rhombohedral BaCeN₂ [R-3m], U: 5, valence: 4 by r2SCAN+U, with Ce⁴⁺ and U = 5 eV => band gap calculated using r²SCAN+U with explicit 4f electrons 0.57 eV